Computed values

Ca2Ga3Al2 (space group C2/m) was studied in r²SCAN, where its field gradient Vzz (Ca) equals 0.59 ×10²¹ V/m², its field gradient's asymmetry (Ca) equals 0.17, its quadrupole coupling size (Ca) equals 0.577 MHz, its highest NQR line (Ca) equals 0.123 MHz, its field gradient Vzz (Al) equals -2.13 ×10²¹ V/m² and its field gradient's asymmetry (Al) equals 0.50.
Ca2Cu4Al5 (space group Fmmm) was studied in r²SCAN, where its field gradient Vzz (Ca) equals 2.25 ×10²¹ V/m², its field gradient's asymmetry (Ca) equals 0.01, its quadrupole coupling size (Ca) equals 2.22 MHz, its highest NQR line (Ca) equals 0.475 MHz, its field gradient Vzz (Cu) equals -1.86 ×10²¹ V/m² and its field gradient's asymmetry (Cu) equals 0.56.
CrTa2Se2S4 (space group R3m, no. 160) was studied in r2SCAN+rVV10, where its field gradient Vzz (Cr) equals -4.43 ×10²¹ V/m², its field gradient's asymmetry (Cr) equals 0.71, its quadrupole coupling size (Cr) equals 16.1 MHz and its highest NQR line (Cr) equals 8.68 MHz.
Within r2SCAN+rVV10, C4H12I4PtS2 (space group P21/c, no. 14) is found to have a field gradient Vzz (S) of -17.4 ×10²¹ V/m², a field gradient's asymmetry (S) of 0.34, a quadrupole coupling size (S) of 29.2 MHz and a highest NQR line (S) of 14.9 MHz.
Within r2SCAN+rVV10, Cs2Er2NpS6 (space group C2/m, no. 12) is found to have a field gradient Vzz (Cs) of -13.7 ×10²¹ V/m², a field gradient's asymmetry (Cs) of 0.04, a quadrupole coupling size (Cs) of 1.14 MHz and a highest NQR line (Cs) of 0.244 MHz.
UNpSbN2 (space group I4mm) was studied in r²SCAN, where its field gradient Vzz (Sb) equals -12.0 ×10²¹ V/m², its field gradient's asymmetry (Sb) equals 0.06, its quadrupole coupling size (Sb) equals 157 MHz, its highest NQR line (Sb) equals 47.2 MHz, its field gradient Vzz (N) equals -0.38 ×10²¹ V/m² and its field gradient's asymmetry (N) equals 0.22.
YRh2Zn3 (space group Cmcm, no. 63) was studied in r²SCAN, where its field gradient Vzz (Y) equals -8.08 ×10²¹ V/m², its field gradient's asymmetry (Y) equals 0.11, its field gradient Vzz (Rh) equals -12.4 ×10²¹ V/m² and its field gradient's asymmetry (Rh) equals 0.29.
Ba3Ga2As4 (space group C2/c) was studied in r2SCAN+rVV10, where its field gradient Vzz (Ga) equals -0.42 ×10²¹ V/m², its field gradient's asymmetry (Ga) equals 0.76, its quadrupole coupling size (Ga) equals 1.73 MHz and its highest NQR line (Ga) equals 0.942 MHz.
Ba2Ag4Zn3In (space group P-4m2, no. 115) was studied in r²SCAN, where its field gradient Vzz (Ba) equals -1.98 ×10²¹ V/m², its field gradient's asymmetry (Ba) equals 0.46, its quadrupole coupling size (Ba) equals 11.3 MHz, its highest NQR line (Ba) equals 5.85 MHz, its field gradient Vzz (In) equals -4.67 ×10²¹ V/m² and its field gradient's asymmetry (In) equals 0.00.
Within r²SCAN, ScNb3Mn8 (space group Cm, no. 8) is found to have a field gradient Vzz (Sc) of 0.77 ×10²¹ V/m², a field gradient's asymmetry (Sc) of 0.91, a quadrupole coupling size (Sc) of 4.09 MHz and a highest NQR line (Sc) of 0.798 MHz.
Tl3PbMn2Cl9 (space group P-3m1, no. 164) was studied in r2SCAN+U+rVV10, where its field gradient Vzz (Pb) equals -9.20 ×10²¹ V/m², its field gradient's asymmetry (Pb) equals 0.00, its field gradient Vzz (Mn) equals 0.43 ×10²¹ V/m², its field gradient's asymmetry (Mn) equals 0.00, its quadrupole coupling size (Mn) equals 3.44 MHz and its highest NQR line (Mn) equals 1.03 MHz.
V5Mn (space group Imma, no. 74) was studied in r²SCAN, where its field gradient Vzz (Mn) equals 2.40 ×10²¹ V/m², its field gradient's asymmetry (Mn) equals 0.04, its quadrupole coupling size (Mn) equals 19.2 MHz and its highest NQR line (Mn) equals 5.75 MHz.